Formula; Case; Functional; Remark; ¹⁷O quadrupole coupling C_Q (eQV_zz/h) [MHz]
amorphous InGaZnO4 (a-InGaZnO4); "O atom (bonded to 2 In and 1 Ga; 3.03 Å from the defect) at interstitial H (charge +1; as a hydroxyl; nearest metals Zn at 2.3 Å, In at 2.5 Å, In at 2.6 Å, Ga at 2.8 Å and Zn at 3.0 Å)"; LAK on r2SCAN geometries; "such values missed their lab check; a learned potential made the glass"; 4.58